compound, space group, system, method, remark, result
C-type Y₂O₃, -, "substitutional chlorine on the oxygen site (Cl_O), spin magnetic moments of 0 and 1 μB in charge states +1 and 0, respectively", DD-r2SCAN, such values missed their lab check, vertical absorption energy for exciting an electron from the defect at charge 0 to the conduction band 2.57 eV
monoclinic ZrO2, P21/c, "interstitial N, net spin 1 μB at charge +4 and 0 μB at charge +3, in a metastable form at charge +3", DD-r2SCAN, one charge is never the lowest (negative U); the host also self-traps holes; such values missed their lab check, "vertical optical ionization energy, hole to the valence band, initial charge state +4 3.10 eV"
monoclinic HfO2, P21/c, "Sr on Hf's site next to a vacancy of O, on the O site with 3 Hf neighbours at a mean 2.08 Å, net spin 1 μB at charge +1 and 0 μB at charge 0", r²SCAN, one charge is never the lowest (negative U); one charge would lose its carrier to a band; the host also self-traps holes; such energies were too low in their lab check, "vertical optical ionization energy, hole to the valence band, initial charge state +1 0.94 eV"
cubic In₂O₃, -, "substitutional sodium on the indium site (Na_In), In site surrounded by 6 O atoms averaging 2.18 Å away, m_tot(q = -1) = 1 μB, m_tot(q = -2) = 0 μB", r²SCAN, one charge is never the lowest (negative U); the host also self-traps holes; such energies were too low in their lab check, "vertical optical ionization energy, hole to the valence band, initial charge state -1 0.90 eV"
β-Ga₂O₃, -, "vacancy-nitrogen pair (V_O–N_O), at O sites with 3 Ga neighbors (average 1.91 Å) and 4 Ga neighbors (average 2.01 Å), spin moment 0 μB in the +1 charge state and 1 μB in the 0 charge state, with the +1 charge state in a metastable structure", HISS, one charge is never the lowest (negative U); such values missed their lab check, vertical absorption energy for exciting an electron from the defect at charge 0 to the conduction band 3.17 eV